Task: estimate the r2SCAN result for Al3Ca2Si (21-31) (R-3m).
Answer: work function 3.17 eV

Task: estimate the r2SCAN result for ordered Zr0.75Ti0.25N (01-18) (R-3m).
Answer: work function 2.25 eV